First-principles data

We ran HSE06 with spin-orbit coupling on Pb4Bi2Te7 (R-3m) and found that its calculated energy gap is 0.0 eV. When the (010) surface of M'-type GdTaO$_4$ is calculated with HSE06, as a correction to r2SCAN+rVV10, the HSE06 ionization potential is 8.54 eV and the depth of the HSE06 conduction band edge below the vacuum level at the most stable surface is 2.88 eV.